First-principles data

monoclinic ordered Ga₀.₁₂₅Al₀.₈₇₅N (Cm, #8), substitutional Mn impurity at the Ga site (Mn(Ga)), chemically ordered alloy
functional: r2SCAN meta-GGA
Mn local moment for q = 0 (PAW sphere): 3.57 μB
Mn local moment for q = -1 (PAW sphere): 4.26 μB